| crystal | symmetry | method | result |
|---|---|---|---|
| TiCrRuAl | F-43m | r2SCAN meta-GGA | spontaneous magnetization 0.62 T |
| NiSe2Br | C2/m | r2SCAN+rVV10 | CIE 1976 lightness 73; color coordinate a* 2; CIELAB yellow-blue coordinate b* 4; chroma C* 5 |
| Cr3P4Pt | Pm, #6 | r2SCAN meta-GGA | d_NN(Cr–P) 2.32 Å; d_NN(Pt–P) 2.45 Å |
| InSc5 | Amm2, #38 | r2SCAN meta-GGA | EFG V_zz (In) 14.0 ×10²¹ V/m²; indium electric field gradient (EFG) asymmetry parameter 0.12; abs(C_Q) for In 261 MHz; highest ν_NQR(In) 43.4 MHz |
| BiIn4Mg5 | P4/mmm, #123 | r2SCAN meta-GGA | occupation n_6p per Bi atom 4.1; Bi 6p-band center vs. E_F (occupied states) -3.09 eV |
| As2La2O2TiZn | P-4m2, #115 | r2SCAN meta-GGA | average Bader volume per La atom 20.1 Å3; average Bader volume per Ti atom 12.3 Å3; average Bader volume per Zn atom 15.7 Å3; average Bader volume per As atom 29.8 Å3; average Bader volume per O atom 13.5 Å3 |
| Ca2Rh3PtSn4 | P-4m2 | r2SCAN meta-GGA | calculated fundamental gap including spin–orbit effects 0.00 eV |
| BaLa2CdO5 | I4/mcm | r2SCAN meta-GGA | electron effective mass m* 0.95 m0 |
| IrV9 | C2/m, #12 | r2SCAN meta-GGA | free-carrier plasma energy without interband screening 4.79 eV; minimum unscreened plasma energy over polarizations 4.52 eV; lowest plasmon excitation energy 10.89 eV; localized surface plasmon resonance quality factor −ε_1/ε_2 at 633 nm 0.06; solar absorptivity of the opaque material 36 %; daylight transmittance of a 10 nm film 17 % |
| CaSi3Sr | Cmcm, #63 | r2SCAN meta-GGA | EFG V_zz (Sr) 1.09 ×10²¹ V/m²; strontium electric field gradient (EFG) asymmetry parameter 0.93; abs(C_Q) for Sr 8.04 MHz; highest ν_NQR(Sr) 1.24 MHz; EFG V_zz (Ca) -0.28 ×10²¹ V/m²; calcium electric field gradient (EFG) asymmetry parameter 0.87 |
| C38H32Cl4Si2 | P-1, #2 | r2SCAN+rVV10 | calculated E_gap 3.37 eV |
| C6H13NO4 | P2/c, #13 | r2SCAN+rVV10 shifted to the HSE06 gap | long-wavelength index of refraction 1.52; optical permittivity ε_opt 2.32; index of refraction at 589 nm 1.54; birefringence in the long-wavelength limit 0.088; optical birefringence at 589 nm 0.094; Abbe coefficient 64 |
| NZr2 | I41/amd, #141 | r2SCAN meta-GGA | ⟨ε_2^inter⟩ (800–2500 nm) 33 |
| GaRh4Sn3Sr2 | P-4m2, #115 | r2SCAN meta-GGA | real part of the dielectric constant at a wavelength of 633 nm -5.9; Im(ε) at 633 nm 14 |
| BiCaNiO5 | P21/c, #14 | r2SCAN+U | formation energy per atom -1.50 eV/atom |
| Ag4MgSb2 | R-3m, #166 | r2SCAN meta-GGA | free-carrier plasma energy without interband screening 3.39 eV; minimum unscreened plasma energy over polarizations 3.09 eV; lowest plasmon excitation energy 11.00 eV; solar absorptivity of the opaque material 47 %; daylight transmittance of a 10 nm film 15 %; hyperbolic bandwidth 0.00 eV |
| Rh3PdSn2 | Cmmm | r2SCAN meta-GGA | Rh 4d projected DOS at the Fermi level (states/eV per Rh atom) 0.71; Pd 4d projected DOS at the Fermi level (states/eV per Pd atom) 0.56; Sn 5s projected DOS at the Fermi level (states/eV per Sn atom) 0.065; Sn 5p projected DOS at the Fermi level (states/eV per Sn atom) 0.13 |
| CaCrO3 | Pnma, #62 | r2SCAN+U | occupation n_3d per Cr atom 4.0; occupied Cr 3d band center relative to the valence band maximum -3.37 eV; occupation n_2p per O atom 5.0; occupied O 2p band center relative to the valence band maximum -3.04 eV |
| C15H14F2N2Si | P-1, #2 | HSE06 hybrid DFT | calculated direct gap E_g^dir 2.65 eV; calculated fundamental gap including spin–orbit effects 2.65 eV |
| Ce6S17Si4 | P-1, #2 | r2SCAN meta-GGA | d_NN(Si–S) 2.09 Å; d_NN(Ce–S) 2.79 Å |
| YMgZn | P63/mmc | r2SCAN meta-GGA | position of the reflectivity dip 470 nm; reflectance at the dip minimum 47 % |
| AsGeNi6 | P4/mmm, #123 | r2SCAN meta-GGA | abs. cross section per particle volume (small sphere in water, 400–700 nm) 18 μm²/μm³; abs. cross section per particle volume (small sphere in water, 700–1350 nm) 2.2 μm²/μm³ |
| Bi2Cs2EuSr | P-4m2, #115 | r2SCAN+rVV10 | hull distance 1 meV per atom; cohesive energy per atom 2.72 eV/atom; theoretical density 5.30 g/cc; E_form (SOC) -0.869 eV/atom |
| Ge2Sn2Zr5 | Cmce, #64 | r2SCAN meta-GGA | formation energy per atom -0.74 eV/atom |